Simulation summary

rhombohedral In3AlO6 (R3) / RPBE (remark: doubtful: it includes the strain energy of another functional's geometry) / energy of mixing from In2O3 and Al2O3 in the R-3c structure 44.75 meV/atom